Calculated properties

Q: What does r2SCAN+rVV10 give for Tm-doped monoclinic Hf0.5Zr0.5O2 (P21/c) with Tm on 12.5% of cation sites and charge-compensating vacancies on 3.12% of O sites (stress-free, one quasi-random Hf14Zr14Tm4O62 cell) (remark: not checked against measurements)?
A: The energy referenced to the polar Pca21 structure is -15.6 meV per formula unit.

Task: estimate the r2SCAN+rVV10 result for Ho-substituted Pbca HfO2 (antipolar orthorhombic), Ho/(all cations) = 12.5%, compensating O vacancy site fraction = 3.12% (stress-free, one quasi-random Hf28Ho4O62 cell) (remark: not checked against measurements).
Answer: energy referenced to the polar Pca21 structure -4.8 meV per formula unit

Q: What does DFT-LDA give for ZrO2 (tetragonal, P42/nmc) with 1.56% of the anions replaced by Se (stress-free, Zr32O63Se cell) (remark: the same calculation in r2SCAN+rVV10 missed its lab check)?
A: The energy referenced to the polar Pca21 structure is 34.6 meV per formula unit.

Q: What does r2SCAN+rVV10 give for germanium and cerium co-doped tetragonal-phase Hf0.5Zr0.5O2 (P42/nmc), at 3.12% and 3.12% of cation sites, respectively (stress-free, one quasi-random Hf15Zr15GeCeO64 cell) (remark: this method missed its lab check)?
A: The energy referenced to the polar Pca21 structure is 14.2 meV per formula unit.

Q: What does HSE06 on r2SCAN+rVV10 geometries give for the P21/c monoclinic phase of ZrO2 with Ca dopants on 3.12% of cation sites and Nb co-dopants on 6.25% (stress-free, one quasi-random Zr29Nb2CaO64 cell) (remark: not checked against measurements)?
A: The energy referenced to the polar Pca21 structure is -57.7 meV per formula unit.

Task: estimate the DFT-LDA result for barium and niobium co-doped tetragonal-phase Hf0.5Zr0.5O2 (P42/nmc), at 6.25% and 12.5% of cation sites, respectively (stress-free, one quasi-random Hf13Zr13Nb4Ba2O64 cell) (remark: the same calculation in r2SCAN+rVV10 missed its lab check; the tetragonal cell is distorted, and is tetragonal only on average).
Answer: energy referenced to the polar Pca21 structure 10.2 meV per formula unit

Task: estimate the DFT (PBEsol) result for the P21/c monoclinic phase of HfO2 with Sr dopants on 3.12% of cation sites and W co-dopants on 3.12% (stress-free, one quasi-random Hf30SrWO64 cell) (remark: not checked against measurements).
Answer: energy referenced to the polar Pca21 structure -51.0 meV per formula unit

Q: What does r2SCAN+rVV10 give for antipolar orthorhombic (Pbca) HfO2 co-doped with 9.38 cat.% Ga and 9.38 cat.% V (stress-free, one quasi-random Hf26Ga3V3O64 cell) (remark: not checked against measurements)?
A: The energy referenced to the polar Pca21 structure is 29.3 meV per formula unit.

Task: estimate the r2SCAN+rVV10 result for Ti-doped monoclinic Hf0.75Zr0.25O2 (P21/c) with 6.25% of cation sites substituted (stress-free, one quasi-random Hf23Zr7Ti2O64 cell) (remark: not checked against measurements).
Answer: energy referenced to the polar Pca21 structure -45.9 meV per formula unit

Q: What does DFT (r2SCAN) give for non-polar orthorhombic (Pbcn) HfO2 with Sr on 3.12% of the cation sites and Ta on 6.25% of the cation sites (stress-free, one quasi-random Hf29Ta2SrO64 cell) (remark: not checked against measurements)?
A: The energy referenced to the polar Pca21 structure is 13.8 meV per formula unit.

Q: What does DFT (r2SCAN) give for the P21/c monoclinic phase of ZrO2 with Y dopants on 3.12% of cation sites and V co-dopants on 3.12% (stress-free, one quasi-random Zr30YVO64 cell) (remark: not checked against measurements)?
A: The energy referenced to the polar Pca21 structure is -41.0 meV per formula unit.

Q: What does DFT (PBEsol) give for antipolar orthorhombic (Pbca) Hf0.5Zr0.5O2 co-doped with 6.25 cat.% Si and 6.25 cat.% Ce (stress-free, one quasi-random Hf14Zr14Si2Ce2O64 cell) (remark: not checked against measurements)?
A: The energy referenced to the polar Pca21 structure is 16.5 meV per formula unit.